{"compound": "adsorbate-free Mo(110)", "system": "surface Mo atom (bonded to 10 Mo, and to C of the adsorbate; level with the adsorbate-free surface's top heavy atom; one of 2 alike) beside the adsorbed product of the step OMe* → O* + CH3* (earlier: OMe is adsorbed alone), areal coverage of 0.89 per square nanometer", "method": "r²SCAN ΔSCF on r²SCAN+rVV10 geometries", "remark": "the product may have lower forms", "binding energy of the Mo 3d5/2 photoemission line (zero at the Fermi level, calibrated using one measured line) [eV]": 227.77, "EB(Mo 3d5/2) − EB(substrate Mo 3d5/2) [eV]": -0.12, "Mo 3d5/2 XPS shift due to initial-state effects, measured from the substrate's own peak [eV]": 0.01, "core-hole screening contribution to the Mo 3d5/2 BE shift relative to the substrate signal [eV]": -0.13}